* trigonal InBiCl₆ [P312, no. 149]: r²SCAN+D3(BJ) lowest optical phonon frequency at Γ (imaginary shown as negative) 28.59 1/cm
* LaAg2Al2 [I4/mmm]: DFT (r2SCAN) lowest optical phonon frequency at Γ (imaginary shown as negative) 62.72 1/cm
* orthorhombic La₂AgAu [Amm2, no. 38]: DFT (PBEsol) lowest optical phonon frequency at Γ (imaginary shown as negative) 66.94 1/cm, electron mean free path at room temperature 4.784 nm
* MgAg2Al2 [C2/m]: DFT (PBEsol) lowest optical phonon frequency at Γ (imaginary shown as negative) 69.08 1/cm
* rhombohedral NaRhS₂ [R-3m, no. 166]: PET-MAD-S 1.6 (machine-learned potential) lowest optical phonon frequency at Γ (imaginary shown as negative) 140.6 1/cm
* orthorhombic SrAgO₂ [Cmmm, no. 65]: MACE-MPA-0 (machine-learned potential) lowest optical phonon frequency at Γ (imaginary shown as negative) 49.99 1/cm
* tetragonal ScPtPd₂ [P4/mmm, no. 123], external pressure of 10 GPa: HSE12 lowest optical phonon frequency at Γ (imaginary shown as negative) 138.8 1/cm
* orthorhombic TaIrZn [Imm2, no. 44]: DFT (PBEsol) lowest optical phonon frequency at Γ (imaginary shown as negative) 98.06 1/cm, λep 0.909, electron mean free path at room temperature 2.958 nm
* CsK2InCl4 [P2/m], on the lattice of RbK2InCl4: DFT (PBEsol) lowest optical phonon frequency at Γ (imaginary shown as negative) 26.49 1/cm
* CoTe5 [P2/m], at 3 GPa: PET-OMat-S (machine-learned potential) lowest optical phonon frequency at Γ (imaginary shown as negative) -55.95 1/cm
* Cd3NCl2I [Pm]: r²SCAN+rVV10 lowest optical phonon frequency at Γ (imaginary shown as negative) 16.10 1/cm
* orthorhombic Au₅Ag [Cmmm, no. 65], +1% uniaxial deformation along [010], cell otherwise fixed: EAM (force field) lowest optical phonon frequency at Γ (imaginary shown as negative) 67.90 1/cm
* Cs2PdF3Cl [Amm2]: DFT (r2SCAN) lowest optical phonon frequency at Γ (imaginary shown as negative) 54.37 1/cm
* Cu2GaAlSeS3 [P1]: DFT (PBEsol) lowest optical phonon frequency at Γ (imaginary shown as negative) 73.53 1/cm
* tetragonal RbMgAgTe₂ [I-4m2, no. 119], ε_[001] = -0.5%, uniaxial: DFT (r2SCAN) lowest optical phonon frequency at Γ (imaginary shown as negative) 44.80 1/cm, average high-frequency dielectric constant 5.405, zero-frequency electronic refractive index (directional average) 2.325
* trigonal CsInCdBr₆ [P312, no. 149]: MACE-MPA-0 (machine-learned potential) lowest optical phonon frequency at Γ (imaginary shown as negative) 34.98 1/cm
* hexagonal Zr₂AlC [P6₃/mmc, no. 194], in the unit cell of Nb₂AlC: hybrid DFT (HSE06) lowest optical phonon frequency at Γ (imaginary shown as negative) 86.26 1/cm
* tetragonal AcSBr [P4/nmm, no. 129]: DFT (r2SCAN) lowest optical phonon frequency at Γ (imaginary shown as negative) 61.83 1/cm, average high-frequency dielectric constant 4.417, zero-frequency electronic refractive index (directional average) 2.102, birefringence (ne − no) -0.086
* L12 TiRh₃, ε_[111] = -3%, uniaxial: DFT (PBEsol) lowest optical phonon frequency at Γ (imaginary shown as negative) 166.2 1/cm
* rhombohedral NiPt [R-3m, no. 166]: DFT (r2SCAN) lowest optical phonon frequency at Γ (imaginary shown as negative) 130.2 1/cm
* rhombohedral Ga₃Al₂PAs₄ [R3m, no. 160], in the unit cell of In₃Al₂PAs₄: PET-MAD-S 1.6 (machine-learned potential) lowest optical phonon frequency at Γ (imaginary shown as negative) 47.81 1/cm
* cubic PtIn₂ [Fm-3m, no. 225], +2.25% uniaxial deformation along [110], cell otherwise fixed: WC lowest optical phonon frequency at Γ (imaginary shown as negative) 125.6 1/cm
* monoclinic PdAuZn₁₀ [C2/m, no. 12]: PET-OMat-S (machine-learned potential) lowest optical phonon frequency at Γ (imaginary shown as negative) 42.82 1/cm
* SrTiF6 [R-3m]: LDA+U lowest optical phonon frequency at Γ (imaginary shown as negative) -75.80 1/cm